Calculated properties

Sc$_{5}$RhCu$_{4}$ (P4/mmm, No. 123) / r2SCAN / G 44.4 GPa / Young's modulus E 117 GPa / Poisson coefficient 0.31 / volumetric mass density 5.72 g cm⁻³ / bulk modulus −V(∂P/∂V) 104 GPa / universal anisotropy index A^U 0.13
MgAs$_{2}$Se$_{4}$ (C2/m, No. 12) / r2SCAN / convex hull distance ΔE$_{hull}$ 109 meV/atom / atomisation energy per atom 2.92 eV per atom / volumetric mass density 4.92 g cm⁻³
Ca$_{3}$Ga$_{3}$Ge$_{3}$O$_{14}$ (P321, No. 150) / r2SCAN / magnetic moment per atom 0.04 μB per atom
NH4FeBP2O8(OH) (P21/c) / r²SCAN+U / average net Bader charge per N atom -1.16 e / average net Bader charge per H atom 0.53 e / average net Bader charge per Fe atom 2.06 e / average net Bader charge per B atom 2.45 e / average net Bader charge per P atom 3.89 e / average net Bader charge per O atom -1.53 e